Computed values

DFT-r2SCAN gives NiTa2Br12 (P-1) a hole effective mass (harmonic mean over directions) of 0.810 m_e and a largest local magnetic moment (spin contribution) of 1.532 μB. r2SCAN+rVV10 gives Mo3WO12 (Cm) (biaxial ε_∥ = +2%, (001) plane) (remark: doubtful) a hole effective mass (harmonic mean over directions) of 1.828 m_e. optPBE-vdW gives MgSc2SiO6 (P-6m2) a hole effective mass (harmonic mean over directions) of 1.941 m_e. DFT (LDA) gives HfSn2S5Se (Cm) (P = 1 GPa) (remark: doubtful) a hole effective mass (harmonic mean over directions) of 0.587 m_e. r2SCAN+D3(BJ) gives In5Ga3Se7S (P3m1) a hole effective mass (harmonic mean over directions) of 0.323 m_e. HSE12 predicts that Li5PTe (P4/mmm) (remark: doubtful) has a hole effective mass (harmonic mean over directions) of 0.505 m_e. HSE06+D3 gives CB4Cl6O (R3m) (sheared by +1.5% between the [11-20] and [0001] axes) (remark: doubtful) a hole effective mass (harmonic mean over directions) of 4.307 m_e. DFT-PBEsol predicts that brownmillerite Sr2In2O5 (Ima2) (-0.5% uniaxial strain along [010]) (remark: doubtful) has a hole effective mass (harmonic mean over directions) of 0.723 m_e. MVS gives AuBSe2 (I-42d) (remark: doubtful) a hole effective mass (harmonic mean over directions) of 0.605 m_e. DFT-PBEsol predicts that AuZrPO5 (C2/c) (remark: doubtful) has a hole effective mass (harmonic mean over directions) of 3.363 m_e. DFT (LDA) predicts that CSe2 (Pa-3) (P = 2 GPa) has a hole effective mass (harmonic mean over directions) of 0.657 m_e. DFT-PBEsol predicts that NaLa2TlS4 (P2/m) has a hole effective mass (harmonic mean over directions) of 0.386 m_e. DFT-r2SCAN gives Ag2CdSiS3Te (Cm) ((001) biaxial strain, ε_∥ = +2.4%, ε_⊥ = 0) a hole effective mass (harmonic mean over directions) of 0.835 m_e, a strain-induced change in total energy of 8.905 meV/atom and a half-trace of the in-plane stress tensor (compression negative) of 2.462 GPa. DFT-PBEsol gives NiCo2HfO6 (R3) (biaxial ε_∥ = +1.6%, (0001) plane) (remark: doubtful) a hole effective mass (harmonic mean over directions) of 4.772 m_e, a largest local magnetic moment (spin contribution) of 1.452 μB and a strain-induced change in total energy of 4.561 meV/atom. r2SCAN+D3(BJ) predicts that C4H8N2O2Se (P-1) (remark: doubtful) has a hole effective mass (harmonic mean over directions) of 3.689 m_e. MN15-L gives Se2S (P2_1) a hole effective mass (harmonic mean over directions) of 0.997 m_e.